DFT results

tetragonal lead tin zinc sulfide PbSnZnS3 [#107] by HSEsol+SOC → calculated band gap 0.18 eV